First-principles data

Crystal; Space group; Functional; Remark; Maximum zone-center phonon frequency (no LO-TO splitting) [cm⁻¹]
Zr4N; Pm-3m; DFT (r2SCAN); without LO-TO splitting; 464
CuIn2AsTe2; I-4m2; PBEsol+D3; without LO-TO splitting; 221